{"formula": "2H-SiC (10-10)", "sg": "P6₃mc", "case": "13.3 Å film with H-terminated surfaces", "xc": "LDA", "remark": "doubtful: it includes the strain energy of another functional's geometry", "γ (relative to bulk and molecular H₂) [J/m²]": -0.099}
{"formula": "hexagonal-diamond Ge", "sg": "P63/mmc", "case": "(0001) surface, 6.7 Å film, hydrogen-capped", "xc": "rSCAN", "remark": "doubtful: it includes the strain energy of another functional's geometry", "γ (relative to bulk and molecular H₂) [J/m²]": 0.253}
{"formula": "zinc blende SiGe (110)", "case": "9.9 Å film with H-terminated surfaces", "xc": "PET-OMAD-S (machine-learned potential)", "γ (relative to bulk and molecular H₂) [J/m²]": 0.228}
{"formula": "Si (001)", "case": "13.7 Å film with H-terminated surfaces", "xc": "vdW-DF-cx", "remark": "doubtful: it includes the strain energy of another functional's geometry", "γ (relative to bulk and molecular H₂) [J/m²]": 0.600}
{"formula": "GeSi₅ (11-20)", "sg": "P3m1", "case": "3.9 Å film with H-terminated surfaces", "xc": "PBE", "γ (relative to bulk and molecular H₂) [J/m²]": 0.151}
{"formula": "SnGe (10-10)", "sg": "P6₃mc", "case": "3.7 Å film with H-terminated surfaces", "xc": "PET-OMAD-S (machine-learned potential)", "γ (relative to bulk and molecular H₂) [J/m²]": 0.342}
{"formula": "Sn₂SiGe₃ (100)", "sg": "Imm2", "case": "8.3 Å film with H-terminated surfaces", "xc": "PET-OMAD-S (machine-learned potential)", "γ (relative to bulk and molecular H₂) [J/m²]": 0.321}
{"formula": "SnSi₃ (010)", "sg": "Fmm2", "case": "14.5 Å film with H-terminated surfaces", "xc": "r2SCAN", "γ (relative to bulk and molecular H₂) [J/m²]": 0.320}
{"formula": "Ge4Si", "sg": "C2/m", "case": "(001) surface, 5.5 Å film, hydrogen-capped", "xc": "PBE", "γ (relative to bulk and molecular H₂) [J/m²]": 0.517}
{"formula": "SnSi2", "sg": "P3m1", "case": "(11-20) surface, 6.2 Å film, hydrogen-capped", "xc": "r²SCAN+D3(BJ)", "remark": "doubtful: it includes the strain energy of another functional's geometry", "γ (relative to bulk and molecular H₂) [J/m²]": 0.257}
{"formula": "SnSiGe₂ (110)", "sg": "I-42d", "case": "6.3 Å film with H-terminated surfaces", "xc": "PET-OMAD-S (machine-learned potential)", "γ (relative to bulk and molecular H₂) [J/m²]": 0.317}
{"formula": "SiSn (001)", "sg": "Pmma", "case": "18.3 Å film with H-terminated surfaces", "xc": "SevenNet-l3i5+D3(BJ) (machine-learned potential)", "γ (relative to bulk and molecular H₂) [J/m²]": 1.463}
{"formula": "Si₂GeSn (11-20)", "sg": "P3m1", "case": "4.1 Å film with H-terminated surfaces", "xc": "PET-MAD-S 1.6 (machine-learned potential)", "γ (relative to bulk and molecular H₂) [J/m²]": 0.290}
{"formula": "SnGe₄Si (11-20)", "sg": "P3m1", "case": "6.1 Å film with H-terminated surfaces", "xc": "PET-MAD-S 1.6 (machine-learned potential)", "γ (relative to bulk and molecular H₂) [J/m²]": 0.364}
{"formula": "Ge3Si", "sg": "P3m1", "case": "(11-20) surface, 8.0 Å film, hydrogen-capped", "xc": "optB88-vdW", "remark": "doubtful: it includes the strain energy of another functional's geometry", "γ (relative to bulk and molecular H₂) [J/m²]": 0.397}
{"formula": "GeSi₃ (010)", "sg": "Pmc2₁", "case": "20.1 Å film with H-terminated surfaces", "xc": "PBEsol", "γ (relative to bulk and molecular H₂) [J/m²]": 0.238}
{"formula": "Si3Ge2Sn", "sg": "Imm2", "case": "(100) surface, 6.1 Å film, hydrogen-capped", "xc": "PET-OMAD-S (machine-learned potential)", "γ (relative to bulk and molecular H₂) [J/m²]": 0.228}
{"formula": "lonsdaleite-type Sn (10-11)", "case": "8.8 Å film with H-terminated surfaces", "xc": "r2SCAN", "remark": "doubtful: it includes the strain energy of another functional's geometry", "γ (relative to bulk and molecular H₂) [J/m²]": 0.508}
{"formula": "Ge2Si", "sg": "Pmn21", "case": "(100) surface, 3.9 Å film, hydrogen-capped", "xc": "PET-OMAD-S+D3(BJ) (machine-learned potential)", "γ (relative to bulk and molecular H₂) [J/m²]": 0.436}
{"formula": "zinc blende SnC (110)", "sg": "F-43m", "case": "7.2 Å film with H-terminated surfaces", "xc": "PBE", "γ (relative to bulk and molecular H₂) [J/m²]": -0.240}
{"formula": "SnGeSi₄ (11-20)", "sg": "P3m1", "case": "4.0 Å film with H-terminated surfaces", "xc": "SCAN", "remark": "doubtful: it includes the strain energy of another functional's geometry", "γ (relative to bulk and molecular H₂) [J/m²]": 0.144}
{"formula": "SnSi₂Ge₃ (11-20)", "sg": "P3m1", "case": "6.1 Å film with H-terminated surfaces", "xc": "PBEsol", "γ (relative to bulk and molecular H₂) [J/m²]": 0.223}
{"formula": "C (110)", "sg": "Fd-3m", "case": "8.8 Å film with H-terminated surfaces", "xc": "RPBE", "γ (relative to bulk and molecular H₂) [J/m²]": -0.731}
{"formula": "Ge₅Si (100)", "sg": "Imm2", "case": "4.0 Å film with H-terminated surfaces", "xc": "PBEsol", "γ (relative to bulk and molecular H₂) [J/m²]": 0.317}